Q: What does DFT-PBEsol give for the (010) surface of SnGe2Te3 [Cm] (8.5 Å film)?
A: The E_surf is 0.30 J/m^2.

Q: What does r²SCAN+rVV10 give for a (11-20) slab of rhombohedral ordered PbSe0.2Te0.8 [R-3m, No. 166] (9.0 Å film) (remark: doubtful: it includes the strain energy of another functional's geometry)?
A: The E_surf is 0.43 J/m^2.